First-principles data

Compound & Space group & Case & Method & Remark & Result & lab value \\
\hline
In$_5$Ga$_2$P$_5$As$_2$ & Imm2 & Te substitutional on As (next to 4 In), site fraction 1/4 & r2SCAN & - & substitution energy 1.06 eV & - \\
HfZrPd2Cu2Al2 & P-4m2 & Ga substituting for Al (site 1 of 2), 1 in 8 & HSE06 & - & density of states within about 0.4 eV of the Fermi level 0.304 states/eV per atom & - \\
tetragonal YNbO4 & I41/a & (001) surface, 5.4 Å film & HSE12 & - & theoretical smallest direct gap 6.423 eV & bulk YNbO4 (C2/c): optical gap = 4.3 eV (luminescence excitation spectrum) \\
InNiSb & F-43m & - & SevenNet-l3i5 (machine-learned potential) & without LO-TO splitting & highest zone-center phonon frequency 135 cm⁻¹ & - \\
Ge$_5$Te$_6$ & C2/m & In substitutional on Ge (site 2 of 3), site fraction 1/15 & rVV10 & - & density of states within about 0.4 eV of the Fermi level 0.495 states/eV per atom & - \\
Mg$_7$TiH$_{16}$ & Fm$\bar{3}$m & neutral Mg-site vacancy (site 1 of 2), cell size N$_{atoms}$ = 24 & BLYP & - & density of states within about 0.4 eV of the Fermi level 0.194 states/eV per atom; net spin moment of the cell 0.654 μB; largest spin moment on one atom 0.465 μB & - \\
ditantalum silicide (Ta$_2$Si) & I4/mcm & Co substitutional on Ta, site fraction 1/16 & r2SCAN & - & density of states within about 0.4 eV of the Fermi level 0.557 states/eV per atom & - \\
Ta$_2$Ti$_3$Nb$_4$ & Fmmm & - & HSE06 & doubtful: the cell and its end members may not have kept one structure & energy of mixing from Ta5Nb4 and Ti5Nb4 in the Fmmm structure 33.65 meV/atom & - \\
BaScCuS$_3$ & Cmcm & P substitutional on S (6-fold site), site fraction 1/18 & PET-OMAD-S+D3(BJ) (machine-learned potential) & - & substitution energy 2.42 eV & - \\
V$_2$Ru$_2$Ga & Cmcm & (0 1 0) surface plane, thickness t = 10.6 Å & WC & doubtful: it includes the strain energy of another functional's geometry & surface energy 3.33 J/m² & - \\
Sc$_5$HfZn$_6$ & Cmmm & (0 1 0) surface plane, thickness t = 7.0 Å & mBEEF & - & density of states within about 0.2 eV of the Fermi level 0.988 states/eV per atom & - \\
Sr$_2$MgPoO$_6$ & C2/m & neutral Po on the Sr site, cell size N$_{atoms}$ = 30 & DD-RSH-CAM & - & theoretical gap between filled and empty levels 2.604 eV & - \\
MgGaAlO$_4$ & C2/m & neutral O-site vacancy (next to 1 Al, 1 Ga and 2 Mg), 42-site supercell, all Δμ = 0 relative to the elemental phases & r²SCAN+D3(BJ) & doubtful: it includes the strain energy of another functional's geometry & formation energy 6.22 eV & - \\
Hf$_3$Zr$_2$S$_6$Se$_4$ & P3m1 & neutral Zr-site vacancy (next to 6 S), 45-site supercell, all Δμ = 0 relative to the elemental phases & r²SCAN+D3(BJ) & - & formation energy 7.79 eV & - \\
Ba$_2$Pt$_3$CuGe$_4$ & P$\bar{4}$m2 & neutral Cu on the Pt site (4-fold site), 30-site supercell, all Δμ = 0 relative to the elemental phases & LDA & doubtful: it includes the strain energy of another functional's geometry & formation energy 1.15 eV & - \\
RhAgTe$_4$ & P2/m & Cu substitutional on Ag, site fraction 1/4 & optPBE-vdW & doubtful: it includes the strain energy of another functional's geometry & substitution energy -0.07 eV & - \\
CdHg2S3 & Cmc21 & - & v2-sregTM & doubtful: the gap is so narrow that the bands may be inverted & hole mass (harmonic mean over directions) 0.130 m_e & - \\
CsRbAuP & Ama2 & (010) surface, 11.4 Å film & r2SCAN & - & surface energy 0.48 J/m² & - \\
VBr$_2$I & Cmcm & Cl substitutional on Br, site fraction 1/16 & r²SCAN+D3(BJ) & doubtful: the cells may be in different spin or electronic states, so their differences needn't come from the stated change & lattice constant a 11.31 Å; lattice constant b 6.928 Å; lattice constant c 6.264 Å; change in volume per atom -0.149 % & - \\
MoSeTe & P6$_3$mc & - & sX-LDA & - & theoretical smallest direct gap 1.414 eV & - \\
Ca4AuZn & P4/mmm & - & r²SCAN+D3(BJ)-ATM & - & density of states within about 0.2 eV of the Fermi level 0.749 states/eV per atom & - \\
MgIn8 & I4/mmm & - & WC & doubtful & density of states within about 0.4 eV of the Fermi level 0.460 states/eV per atom & - \\
Mg$_4$Ac$_4$Ge$_4$IBr$_3$ & Pm & - & rev-vdW-DF2 & - & volume 31.4 Å³ per atom & - \\
(100) DyFe4Si2 surface & P42/mnm & d_slab = 3.5 Å & PBEsol+DMFT & 4f levels left out & theoretical band gap 0.00 eV & - \\
Ti8CN4 & P-4m2 & W substituting for Ti (site 1 of 4), 1 in 16 & r2SCAN & - & density of states within about 0.4 eV of the Fermi level 0.531 states/eV per atom & - \\
BaLaZn4 & P6/mmm & Ca substituting for Ba, 11.1% Ca & WC & - & density of states within about 0.4 eV of the Fermi level 0.747 states/eV per atom & - \\
Sr$_2$AuGe$_3$ & Fmmm & neutral Sr-site vacancy (next to 4 Au and 8 Ge), 24-site supercell, all Δμ = 0 relative to the elemental phases & rMS-RPBEl & doubtful: it includes the strain energy of another functional's geometry & formation energy 2.99 eV & - \\
Sr$_3$Ni$_4$Cu$_4$ & I$\bar{4}$2m & Y substitutional on Sr, site fraction 1/9 & SG4 & doubtful: the average over energy may be far from the value at the Fermi level itself, and can even change the other way & density of states within about 0.4 eV of the Fermi level 0.519 states/eV per atom & - \\
CdIn2O4 & I41/amd & - & r2SCAN & - & lattice constant a 6.524 Å; lattice constant c 9.222 Å & - \\
CaNi$_2$Ga$_2$ & - & film, in (100) orientation,, ~8 Å thick & HISS & - & density of states within about 0.2 eV of the Fermi level 0.427 states/eV per atom & - \\
FrNa$_2$AsS$_4$ & I$\bar{4}$2m & (1 0 0) surface plane, thickness t = 3.6 Å & r2SCAN & - & electron affinity 3.03 eV & - \\
Ba$_2$NiZn & R3m & - & HSE06 & - & density of states within about 0.2 eV of the Fermi level 0.595 states/eV per atom; mean Fermi velocity 3.774 10⁵ m/s & - \\